At the DFT (PBEsol) level, substitutional Hf on the Si site (HfSi) in 3C-SiC [F-43m] (electrically neutral) (remark: from a small supercell, whose images affect the defect strongly) shows a diagonal element of the isotropic on-site force-constant matrix of Hf of 27.7 eV/Å².